Computed values

formula & space group & functional & result \\
\hline
Fe$_{2}$Co & Cmmm, No. 65 & DFT (r2SCAN) & avg. Bader vol. (Fe) 11.2 Å³; avg. Bader vol. (Co) 11.9 Å³ \\
HgScI$_{3}$ & C2/m, No. 12 & r2SCAN+rVV10 & avg. Bader vol. (Hg) 43.6 Å³; avg. Bader vol. (Sc) 11.3 Å³; avg. Bader vol. (I) 45.8 Å³ \\